{"compound": "Ru (0001), bare", "system": "reaction SiMe3(NHSiMe3) → SiMe3* + NHSiMe3* (SiMe3(NHSiMe3) = hexamethyldisilazane), 1.01 nm² cell", "method": "RPBE//r2SCAN+rVV10", "remark": "not checked against measurements", "energy change of reaction from isolated reactants to adsorbed products [eV]": 0.71}
{"compound": "elementary step CH₃C(N)NC* + * → CH₃CN* + CN* on Ir(111)", "method": "RPBE//rev-vdW-DF2", "remark": "not checked against measurements", "reaction energy for separately adsorbed reactants and products [eV]": 0.48}
{"compound": "surface reaction WBr₅* + Al* ⟶ WBr₄* + AlBr* on the W(110) slab", "method": "r2SCAN+rVV10//rev-vdW-DF2", "remark": "this method puts whole depositions too far uphill", "reaction energy for separately adsorbed reactants and products [eV]": -0.84}
{"compound": "SiF₂N(CH₃)₂(a) → SiFN(CH₃)₂(a) + F(a) on the Si-terminated (112) face of the tetragonal polymorph of MoSi₂", "method": "optB88-vdW//rev-vdW-DF2", "remark": "not checked against measurements; the surface itself rearranges", "reaction energy for separately adsorbed reactants and products [eV]": 0.20}
{"compound": "otherwise H-covered GaN(0001)", "system": "reaction CH3* + H* → CH4(g) (recombinative desorption) at two neighbouring top atoms (B-CH3 and Ga-H), H on three top atoms in four, 1.05 nm² cell", "method": "HSE06-D3(BJ)//r2SCAN+rVV10", "remark": "not checked against measurements", "reaction energy with products at infinite separation [eV]": 1.55, "energy of reaction to the adsorbed products (desorption not included) [eV]": 1.22, "desorption energy E_des (gaseous product) [eV]": 0.33}
{"compound": "splitting of chemisorbed CH₂CHCHC into adsorbed CHCHCHC and a hydrogen adatom on Si-terminated NbSi₂(10-12)", "method": "RPBE//rev-vdW-DF2", "remark": "not checked against measurements", "reaction energy for separately adsorbed reactants and products [eV]": -0.31}
{"compound": "loss of hydrogen to the surface, cyclo[CCHCHCHCHCH]* → cyclo[CCCHCHCHCH]* + H*, on Si-terminated C54-TiSi₂(111)", "method": "RPBE//rev-vdW-DF2", "remark": "not checked against measurements", "reaction energy for separately adsorbed reactants and products [eV]": 0.07}
{"compound": "Mo (110), bare", "system": "reaction MoOCl4 → MoOCl3* + Cl* at a full inhibitor layer of pyridine (bound by pyridine → C5H4N* + ½ H2; 4.6 per nm²), less one molecule per cell,, 1.54 nm² cell", "method": "optB88-vdW//r2SCAN+rVV10", "remark": "not checked against measurements; the inhibitors move aside, over an unknown barrier", "energy change of reaction from isolated reactants to adsorbed products [eV]": -3.27}
{"compound": "amorphous SiO₂ film surface with an areal OH density of 4.1/nm²", "system": "reaction O-H* + Hf(MeCp)2Me(OMe) → O-Hf(MeCp)2Me* + MeOH (Hf(MeCp)2Me(OMe) = methoxo(methyl)bis(methylcyclopentadienyl)hafnium), 1.45 nm² cell", "method": "optB88-vdW//r2SCAN+rVV10", "remark": "not checked against measurements; one patch of a glass that a learned potential made; the reference surface relaxed to a lower form; the slab has a lower form", "energy change of reaction from isolated reactants to adsorbed products [eV]": -1.46, "overall reaction energy, separated reactants to separated products [eV]": -1.33, "desorption energy E_des of the gas-phase product [eV]": 0.12}
{"compound": "the reaction CH3CH2CH3* → CH3CH2CH2* + H* on Si-terminated MnP-type RhSi(011) (axes b < a < c)", "method": "r2SCAN+rVV10//rev-vdW-DF2", "remark": "not checked against measurements", "reaction energy for separately adsorbed reactants and products [eV]": -0.42}
{"compound": "amorphous HfO₂ film surface with an areal OH density of 6.7/nm²", "system": "reaction [C4H9S]* + MoCl5 → Cl* + [C4H9S]MoCl4 at a full inhibitor layer of butanethiol (bound by BuSH + OH* → C4H9S* + H2O; 3.3 per nm²), 1.19 nm² cell", "method": "rev-vdW-DF2//r2SCAN+rVV10", "remark": "not checked against measurements; one patch of a glass that a learned potential made; the separated products may be too high", "overall reaction energy, separated reactants to separated products [eV]": -0.71}
{"compound": "amorphous Si3N4 with 4.3 NH2 and 4.3 NH per nm²", "system": "reaction [CHO2]* + Ru(tmm)(CO)3 → [CHO2]Ru(tmm)(CO)2* + CO (Ru(tmm)(CO)3 = tricarbonyl(trimethylenemethane)ruthenium) at a full inhibitor layer of HCOOH (bound by HCOOH + NH2* → CHO2* + NH3; 4.3 per nm²), 1.16 nm² cell", "method": "optB88-vdW//r2SCAN+rVV10", "remark": "not checked against measurements; its edge-sharing tetrahedra may be unusually reactive; one patch of a glass that a learned potential made; the slab has a lower form", "energy change of reaction from isolated reactants to adsorbed products [eV]": 0.46, "overall reaction energy, separated reactants to separated products [eV]": 0.76}
{"compound": "clean (2×2)-reconstructed AlN(000-1) with aluminum adatoms", "system": "reaction In(CH3)3(g) → In(CH3)2* + CH3* (dissociative adsorption; In(CH3)2 goes to the N rest atom and CH3 to the Al adatom) at an adatom and the nearest rest atom (bare Al and bare N), 1.00 nm² cell", "method": "RPBE//r2SCAN+rVV10", "remark": "not checked against measurements", "E(product, best site found) − E(separated reactants) [eV]": -1.60}
{"compound": "elementary step HF(ads) + O(ads) → OH(ads) + F(ads) on Rh(211)", "method": "r2SCAN+rVV10//rev-vdW-DF2", "remark": "not checked against measurements; the slab's lower magnetic state isn't used", "reaction energy for separately adsorbed reactants and products [eV]": -0.94}
{"compound": "fragmentation of an adsorbed star-shaped C4 cluster into adsorbed CCC and a carbon adatom on aluminum-terminated Al₃Ta(110)", "system": "star-C4: three bare carbon atoms around a fourth", "method": "r2SCAN+rVV10//rev-vdW-DF2", "remark": "not checked against measurements", "reaction energy for separately adsorbed reactants and products [eV]": -0.53}
{"compound": "otherwise H-covered Si(001)-2×1 with its in-plane lattice constant strained by −3.0%", "system": "reaction Cl* + H* → HCl(g) (recombinative desorption) with one atom from each of two neighbouring top atoms that aren't dimerised (SiH-Cl and SiH-H), 2.22 nm² cell", "method": "RPBE//r2SCAN+rVV10", "remark": "not checked against measurements", "reaction energy with products at infinite separation [eV]": 0.30, "energy of reaction to the adsorbed products (desorption not included) [eV]": 0.37, "desorption energy E_des (gaseous product) [eV]": -0.07}
{"compound": "the reaction SiOH* → OH* + Si* on Si-terminated tetragonal WSi2(112)", "method": "rev-vdW-DF2", "remark": "not checked against measurements", "reaction energy for separately adsorbed reactants and products [eV]": -0.59}
{"compound": "reaction of Ti(N(CH₃)₂)2Cl₂* with AlH₂* to form Ti(N(CH₃)₂)2Cl* and AlH₂Cl* on Al-terminated Al₃Ti(110)", "method": "RPBE//rev-vdW-DF2", "remark": "this method puts whole depositions too far uphill", "reaction energy for separately adsorbed reactants and products [eV]": -0.49}
{"compound": "Cu₂O(100) model of the Cu native oxide, with 5.6 bridging OH sites per nm²", "system": "reaction CoCp(CO)2 → C7H4CoO2* + H* (by C-H scission; CoCp(CO)2 = dicarbonyl(cyclopentadienyl)cobalt), 1.43 nm² cell", "method": "rev-vdW-DF2//r2SCAN+rVV10", "remark": "not checked against measurements", "annealed-surface reaction energy, separated reactants to adsorbed products [eV]": -0.71}
{"compound": "OSG network (SiCOH) of composition Si₂₂C₂₂O₃₃H₆₆ with as many CH3 groups as silicon atoms", "system": "reaction Si-O + H2 → Si-H + H-O of one molecule with one Si-O bond, at one 1.63 Å bond picked for a low product, with the attacked Si bonded to 3 O and 1 C, and the leaving O to 2 Si at an angle of 135° to the bond", "method": "PBE0-D3(BJ) on r2SCAN+rVV10 geometries", "remark": "the same calculation in r2SCAN+rVV10 missed its lab check on reaction energies; the glass is a bond-switching model", "overall reaction energy from the free gas molecule and guest-free glass to the product (negative if downhill) [eV]": 0.71}
{"compound": "reaction TaI* → Ta* + I* on N-terminated ε-TaN(10-11)", "method": "optB88-vdW//rev-vdW-DF2", "remark": "this method puts whole depositions too far uphill", "reaction energy for separately adsorbed reactants and products [eV]": 0.27}
{"compound": "amorphous WO3 with 4.1 OH per nm² (a model of tungsten's native oxide)", "system": "reaction Hf(NEtMe)4 → Hf(NEtMe)3* + NEtMe* (Hf(NEtMe)4 = tetrakis(ethylmethylamido)hafnium), 1.46 nm² cell", "method": "r2SCAN+rVV10", "remark": "not checked against measurements; one patch of a glass that a learned potential made", "annealed-surface reaction energy, separated reactants to adsorbed products [eV]": -2.31}
{"compound": "splitting of chemisorbed SiBrCl₃ into adsorbed SiCl₃ and a bromine adatom on Si-terminated Mo₃Si(110)", "method": "optB88-vdW//rev-vdW-DF2", "remark": "not checked against measurements; an adsorbed state has a lower form, perhaps behind a barrier", "reaction energy for separately adsorbed reactants and products [eV]": -1.32}
{"compound": "H-terminated Si₀.₅Ge₀.₅(100)-(2×1) with one H per dimer atom", "system": "etch step (*Ge)(*GeH)(*Si)SiH + H(g) → (*Ge)(*GeH)SiH2 + *Si• (H• breaking the Si-Si back bond), at a site with one Si that starts bonded to H at 1.49, Si at 2.36, Ge at 2.40 and Ge at 2.45 Å, whose 2.36 Å bond breaks, 1.22 nm² cell", "method": "RPBE//r2SCAN+rVV10", "remark": "not checked against measurements; one random arrangement of the alloy", "relative energy of the product (separated reactants = 0) [eV]": -0.91}